Calculated properties

DFT (r2SCAN) run on Li1 O4 Re1 [P-1] finished: formation energy = -1.99 eV/atom [lab value: Li1 O4 Re1 (phase not stated): formation enthalpy -253.4 kcal/mol (298 K)]
DFT (r2SCAN) run on La2Pt [Pnma] finished: formation energy = -0.83 eV/atom
DFT (r2SCAN) run on SnSbTe3 [R3m] finished: formation energy = -0.16 eV/atom
hybrid DFT (HSE06) run on ordered In0.2Al0.8N [P2_1] finished: formation energy = -1.18 eV/atom
r²SCAN+rVV10 run on Mo3 Sb1 Se5 [Cm] finished: formation energy = -0.56 eV/atom
DFT (r2SCAN) run on C2 Ti1 W1 [R3m] finished: formation energy = -0.57 eV/atom
r²SCAN+rVV10 run on Al12 Cs3 N9 O5 [P-42m] finished: formation energy = -1.89 eV/atom
DFT (r2SCAN) run on N1 O3 Sr2 Ta1 [Immm] finished: formation energy = -2.75 eV/atom
DFT (r2SCAN) run on Li1 Nd1 O8 W2 [I-4] finished: formation energy = -2.71 eV/atom
DFT (r2SCAN) run on Li3MgTaO5 [P-1] finished: formation energy = -2.74 eV/atom
r²SCAN+rVV10 run on Ba7Zn2In4Sn6Br2 [R-3m] finished: formation energy = -0.93 eV/atom
DFT (r2SCAN) run on Hf1 La1 N2 [R-3m] finished: formation energy = -1.69 eV/atom